Simulation summary

HfCu₂Zn (P4/mmm)
functional: DFT-PBEsol
remark: doubtful
mean Fermi velocity: 4.040 10⁵ m/s

Ba₂CoGa (R3m), on the lattice of Ba2PtGa
functional: DFT (r2SCAN)
remark: doubtful
mean Fermi velocity: 1.826 10⁵ m/s

In2SnPb (I-4m2), -1% uniaxial strain along [010]
functional: DFT (r2SCAN)
remark: doubtful
mean Fermi velocity: 10.05 10⁵ m/s

Ca2PdRh (Fm-3m), on the lattice of Ca2PdAu
functional: DFT-PBEsol
remark: doubtful
mean Fermi velocity: 6.536 10⁵ m/s

L12 Cu3Ag (Pm-3m)
functional: hybrid DFT (HSE06)
remark: doubtful
mean Fermi velocity: 10.88 10⁵ m/s

GeSb (Fm-3m), on the lattice of AuSb
functional: LAK
remark: doubtful
mean Fermi velocity: 14.61 10⁵ m/s

SrHfAu2 (P4/mmm)
functional: r²SCAN+rVV10
remark: doubtful
mean Fermi velocity: 4.270 10⁵ m/s

TaRuNiCu (Pmmm), on the lattice of TaRuPtCu
functional: AM05
remark: doubtful
mean Fermi velocity: 3.407 10⁵ m/s